Computed values

Q: What does rev-vdW-DF2 give for the dissociation of adsorbed BH2F into adsorbed BHF and H on Rh(211) (remark: not checked against measurements)?
A: The reaction energy (each species adsorbed separately) is 0.50 eV.

Task: estimate the transition-state theory on rev-vdW-DF2//r2SCAN+rVV10 result for Mo(CO)6 adsorbed on a full inhibitor layer of methanethiol (bound by MeSH → CH3S* + ½ H2; 8.1 per nm²) on bare W(110) surface (1.48 nm² cell, gas at 10 Pa) (remark: not checked against measurements; with estimated vibrations).
Answer: log10 of the equilibrium fractional coverage by the intact molecule, ignoring reactions (250 °C) -10.1

Q: What does scalar-relativistic Hartree-Fock give for an isolated pair of neutral Hf and Pb atoms (lowest electronic state found, relative to the separate atoms) (remark: not checked against measurements; lacks spin-orbit coupling, which matters here)?
A: The interaction energy (2 Å apart) is 6.818 eV, the interaction energy (2.2 Å apart) is 2.723 eV and the interaction energy (2.4 Å apart) is 0.347 eV.

Q: What does PBEsol on r2SCAN+rVV10 geometries give for the perovskite phase of LaYO3 (stress-free, space group Pnma, pseudocubic axes a ≤ b ≤ c) (remark: not checked against measurements)?
A: The mean Born effective charge of La along a is 4.30 e, the mean Born effective charge of La along b is 4.30 e, the mean Born effective charge of La along c is 3.70 e, the mean Born effective charge of Y along a is 3.97 e, the mean Born effective charge of Y along b is 3.97 e and the mean Born effective charge of Y along c is 3.85 e.

Q: What does DFT-LDA give for Sc-substituted wurtzite GaN (41.7% cation-site substitution) ((0001) film at +2% biaxial strain, one quasi-random Ga28Sc20N48 cell) (remark: not checked against measurements)?
A: The lattice constant a is 3.369 Å and the lattice constant c is 4.967 Å.

Q: What does RPBE ΔSCF on r2SCAN+rVV10 geometries give for a surface Si atom (bonded to 4 Ni, and to C of the adsorbate; level with the adsorbate-free surface's top heavy atom) beside reacted CF3 (split into CF2 (on Si) and F (on Si)) on pristine (010) facet of Pnma NiSi (smallest lattice constant b) (coverage 0.89 per nm²) (remark: its lab check passed, but had no case like this; the thin slab distorts; the surface is metastable, as it has a lower form; other products may be lower)?
A: The core-level Si 2p3/2 binding energy (from the Fermi level, calibrated to one measured line) is 99.20 eV and the core-level Si 2p3/2 binding-energy shift (relative to the substrate's own line) is -0.47 eV.

Q: What does ωB97M-V//ωB97X-D3(BJ) give for the dissociation of gaseous RuCl3(OH) into RuCl3 and OH (remark: not checked against measurements)?
A: The bond dissociation energy at 0 K is 2.59 eV.

Q: What does ωB97X-D3(BJ) give for gaseous BEt2⁺ (singlet, cation of: diethylboron)?
A: The B-C distance (center to ligand) is 1.484 Å and the C-B-C angle is 179 degrees.

Task: estimate the a collision-limit estimate on PBE0-D3(BJ) result for the gas-phase reaction [BH2F]2 → 2 BH2F (remark: not checked against measurements).
Answer: log10 of an upper bound on the high-pressure rate constant in s⁻¹ (200 °C) 9.0, log10 of an upper bound on the high-pressure rate constant in s⁻¹ (300 °C) 10.6 and log10 of an upper bound on the high-pressure rate constant in s⁻¹ (400 °C) 11.7

Task: estimate the r²SCAN result for Al on Ge's site next to interstitial H in diamond-cubic Ge (space group Fd-3m) (at the measured lattice, charge 0) (remark: such values missed their lab check; one k-point can split like atoms by about 0.3 eV).
Answer: initial-state Ge 2p binding-energy shift from the perfect crystal (one atom 2.4 Å from the defect's centre) 0.25 eV, initial-state Ge 2p binding-energy shift from the perfect crystal (one atom 2.6 Å from the defect's centre) -0.45 eV, initial-state Ge 2p binding-energy shift from the perfect crystal (mean over 2 atoms 2.8 Å from the defect's centre) -0.46 eV, initial-state Ge 2p binding-energy shift from the perfect crystal (mean over 2 atoms 3.7 Å from the defect's centre) 0.06 eV, initial-state Ge 2p binding-energy shift from the perfect crystal (one atom 3.8 Å from the defect's centre) 0.12 eV and initial-state Ge 2p binding-energy shift from the perfect crystal (mean over 2 atoms 3.9 Å from the defect's centre) -0.02 eV

Q: What does ωB97M-V//ωB97X-D3(BJ) give for loss of F⁻ from gaseous C3F6⁻ to give CF2CFCF2 (parent molecule: hexafluoropropene) (remark: not checked against measurements)?
A: The dissociation energy at 0 K is 1.99 eV.

Q: What does HISS give for oxygen vacancy (V_O) close to the interface between amorphous Al2O3 and amorphous SiO2 (3.0 Å into the amorphous SiO2 from interface 2, at a site bonded to 2 Si) (remark: one site in one model; shallow levels aren't counted)?
A: The stable charge with the Fermi level at the VBM of amorphous Al2O3 is 2 e and the stable charge with the Fermi level at the CBM of amorphous Al2O3 is 0.00 e.

Q: What does r²SCAN give for cleavage on the (10-10) plane of ruthenium (Ru) (space group P6_3/mmc) (cut between atomic planes 1.56 Å apart) (remark: r2SCAN probably overstates the clean faces' magnetism)?
A: The largest atomic magnetic moment (at a rigid opening of 1.9 Å) is 0.34 μB, the largest atomic magnetic moment (at a rigid opening of 2.6 Å) is 0.44 μB, the largest atomic magnetic moment (at a rigid opening of 3.6 Å) is 0.48 μB and the largest atomic magnetic moment (rigidly separated, far apart) is 0.50 μB.

Q: What does PBE0-D3(BJ) on r2SCAN+rVV10 geometries give for one He atom in amorphous-phase HfO2 (at one cell's bottleneck, in a ring of 4 Hf and 4 O atoms, centred 1.89 Å from the nearest atom of the undisturbed glass, closest contact He to O 2.09 Å) (remark: not checked against measurements; a learned potential made the glass; the top is approximate, as no saddle converged)?
A: The barrier to permeation (highest point of the easiest path through the glass, relative to the free gas) is 1.43 eV and the barrier to diffusion (highest point of the easiest path through the glass, relative to the lowest site) is 1.36 eV.

Q: What does HSE give for a Ti vacancy in a stack of monoclinic ZrO2(010) between TiN(001) electrodes with 5.5 more O per nm² (in the electrode's outer plane at interface 1, at a site bonded to 5 N + 1 O, 9.2×10¹³ per cm²) (remark: one site in one model; a hybrid's energy for a metal is a doubtful reference; not checked against measurements)?
A: The formation energy at the electrode's Fermi level (against hcp Ti) is 4.29 eV.

Q: What does transition-state theory on r2SCAN+rVV10 give for bis(tert-butylimido)bis(dimethylamido)molybdenum adsorbed on a full inhibitor layer of trimethoxy(propyl)silane (bound by Si(nPr)(OMe)3 → SiC5H13O2* + CH3O*; 1.7 per nm²), less one molecule per cell, on bare TiN(100) surface (1.78 nm² cell) (remark: not checked against measurements; with estimated vibrations)?
A: The Arrhenius activation energy of molecular desorption (250 °C) is 1.29 eV, the log10 of the prefactor of molecular desorption in s⁻¹ (250 °C) is 24.2, the log10 of the rate constant of molecular desorption in s⁻¹ (150 °C) is 8.8 and the log10 of the rate constant of molecular desorption in s⁻¹ (250 °C) is 11.8.

Task: estimate the rev-vdW-DF2 result for SiH adlayer on Si-terminated Mo5Si3(110) (1.01 nm² cell) (remark: at best metastable in rev-vdW-DF2).
Answer: work function (17.9 per nm²) 4.63 eV and mean Bader charge per adsorbate (17.9 per nm²) -0.03 e

Task: estimate the PBEsol ΔSCF on r2SCAN+rVV10 geometries result for an O atom (bonded to C, and to Al of the surface; one of 2 alike) of intact adsorbed Cr(CO)6 on bare NiAl(110) surface (coverage 1.08 per nm²) (remark: its lab check passed, but had no case like this; at best metastable, as a reacted form is lower).
Answer: core-level O 1s binding energy (from the Fermi level, calibrated to one measured line) 531.77 eV

Task: estimate the r2SCAN on HSE06 geometries result for P at the O position in α-quartz silica (charge +1, spin 1, about C1 symmetry, nucleus: O with 2 Si at 1.62 to 1.63 Å, 2.87 Å from the atom with the most spin) (remark: the ground state is unsure; in a test radical the isotropic part was over 25% off the all-electron value).
Answer: isotropic ¹⁷O hyperfine coupling a -19.3 MHz and axial ¹⁷O hyperfine coupling b (A∥ = a + 2b) -4.52 MHz

Q: What does r²SCAN give for an O vacancy with added H near the interface of amorphous Al2O3 on amorphous In3GaZn2O8 (0.6 Å into the amorphous In3GaZn2O8 from interface 2) (remark: one site in one model; shallow levels aren't counted; the passivant doesn't stay bonded at the defect)?
A: The stable charge with the Fermi level at the VBM of amorphous In3GaZn2O8 is 3 e and the stable charge with the Fermi level at the CBM of amorphous In3GaZn2O8 is 1 e.

Q: What does r2SCAN+rVV10 give for a supported Rh_5 cluster on bare α-MoO3(010) (unreacted with the surface) (remark: this method missed its lab check; an atom lies within the surface)?
A: The energy of the heaped or upright form less the flat-lying form is -0.41 eV.

Q: What does rev-vdW-DF2 give for solid Cr(CO)6 (molecular crystal, space group Pnma, 4 formula units per primitive cell) (remark: this method missed its lab check on differences between like compounds; melting and decomposition are ignored; this method overstates metal-organics' vapor pressures, on average over tenfold; this functional's sublimation energies depend on the pseudopotentials)?
A: The log10 of the vapor pressure in Pa (-50 °C) is -0.6, the log10 of the vapor pressure in Pa (0 °C) is 2.3, the log10 of the vapor pressure in Pa (25 °C) is 3.3, the log10 of the vapor pressure in Pa (50 °C) is 4.2 and the sublimation temperature at a vapor pressure of 1 Torr is 270 K.

Q: What does harmonic transition-state theory on optB88-vdW//rev-vdW-DF2 give for the reaction AlH3(N(CH3)3)* → AlH2(N(CH3)3)* + H* on Al-terminated θ-CuAl2(001) precovered with 2.2 acac per nm² (1.83 nm² cell, acac: acetylacetonate) (remark: the same calculation in rev-vdW-DF2 missed its lab check on clean surfaces' barriers; the surface itself rearranges; the layer rearranges into a higher form than its reference, and a lower one may exist; the layer has a lower arrangement that the search missed; the barrier may be too high, as the path starts above the reactants' lowest state; may be too fast, as any rise to the separated fragments isn't counted)?
A: The log10 of the forward rate constant in s⁻¹ (200 °C) is -1.6, the log10 of the forward rate constant in s⁻¹ (300 °C) is 1.0 and the log10 of the forward rate constant in s⁻¹ (400 °C) is 2.8.

Q: What does scalar-relativistic MP2 give for the Mg + Y system (two neutral atoms in free space) (lowest electronic state found, spin-unrestricted) (remark: less sure, as one determinant describes the pair poorly; unlike r2SCAN's)?
A: The net number of unpaired spins (1.8 Å apart) is 3, the net number of unpaired spins (2 Å apart) is 3 and the net number of unpaired spins (2.6 Å apart) is 1.

Q: What does HSE06 on r2SCAN geometries give for a Zn atom (bonded to 4 O; to 5 O without the defect; 2.62 Å from the defect) at interstitial H (charge -1; as H on metal; nearest metals Zn at 1.7 Å, Zn at 1.9 Å, In at 2.5 Å, Zn at 2.6 Å and Zn at 2.7 Å) in amorphous In-Zn-O with In:Zn = 1:5 (remark: such values missed their lab check; a learned potential made the glass; usually not the lowest form at this charge)?
A: The quadrupole coupling C_Q of ⁶⁷Zn is -11.7 MHz.

Task: estimate the r²SCAN result for an In atom (bonded to 5 O and 1 H; to 5 O without the defect; 1.98 Å from the defect) at interstitial H (charge -1; as H on metal; nearest metals In at 1.7 Å, In at 2.0 Å, Ga at 3.2 Å, Ga at 3.5 Å and In at 3.5 Å) in amorphous In-Ga oxide (In:Ga = 1:1) (remark: not checked against measurements; a learned potential made the glass; usually not the lowest form at this charge; includes a lasting rearrangement of the glass; without the cell's charged background, about 0.2 eV higher per unit of positive charge; with the core hole its sign may differ).
Answer: initial-state In 1s binding-energy shift (relative to its element's mean in the defect-free film) -0.08 eV and initial-state In 1s binding-energy shift (relative to the same atom without the defect) 0.40 eV

Task: estimate the RPBE//rev-vdW-DF2 result for CHCHCHC on Si-terminated tetragonal WSi2(112) (remark: the same calculation in rev-vdW-DF2 missed its lab check).
Answer: formation energy (against CH4(g) and H2(g)) 5.51 eV

Q: What does r²SCAN give for an In atom (bonded to 6 O; 3.89 Å from the defect) at interstitial H (charge -1; as a hydroxyl; nearest metals Zn at 2.3 Å, Zn at 2.4 Å, Ga at 2.5 Å, In at 2.7 Å and In at 3.0 Å) in amorphous 1:2:1 indium-gallium-zinc oxide (remark: not checked against measurements; a learned potential made the glass; metals trap two of the electrons, and in HSE06 such forms are almost never as stable as charge +1; without the cell's charged background, about 0.2 eV higher per unit of positive charge; with the core hole its sign may differ)?
A: The initial-state In 1s binding-energy shift (relative to its element's mean in the defect-free film) is -0.01 eV and the initial-state In 1s binding-energy shift (relative to the same atom without the defect) is -0.06 eV.

Task: estimate the PBE0-D3(BJ)//ωB97X-D3(BJ) result for RhCl(PF3)2 + SiH2Cl2 → RhH(PF3)2 + SiHCl3 (gas-phase ligand exchange) (remark: not checked against measurements).
Answer: reaction enthalpy at 298 K 1.6 kJ/mol

Q: What does ωB97M-V//ωB97X-D3(BJ) give for the gas-phase dissociation AlMe2(nPr)⁻ → AlMe2 + nPr⁻ (remark: not checked against measurements; the ion is at best metastable)?
A: The dissociation energy at 0 K is 3.35 eV.

Task: estimate the ωB97X-D3(BJ) result for gaseous SiOClBr⁺ (doublet, cation of: bromochlorooxosilicon).
Answer: Hirshfeld spin population on the Cl atom 0.03 and Hirshfeld spin population on the Br atom 0.04

Task: estimate the r2SCAN-D4//ωB97X-D3(BJ) result for the gas-phase dissociative ionization e⁻ + BF → B + F⁺ + 2 e⁻ (remark: not checked against measurements).
Answer: thermochemical threshold energy at 0 K 25.25 eV